First-principles data

Crystal & Symmetry & Method & Remark & Excess enthalpy over a mechanical mixture of Fm-3m SnTe and Fm-3m BaTe [meV/atom] \\
\hline
Ba3SnTe4 & Pm-3m, cubic & MS-PBEl & doubtful: it includes the strain energy of another functional's geometry & 73.37 \\
BaSn3Te4 & Pm-3m, cubic & MS-PBEl & doubtful: it includes the strain energy of another functional's geometry & 93.64 \\
BaSnTe2 & P4/mmm, tetragonal & RPA@r2SCAN & doubtful: it includes the strain energy of another functional's geometry & 100.5 \\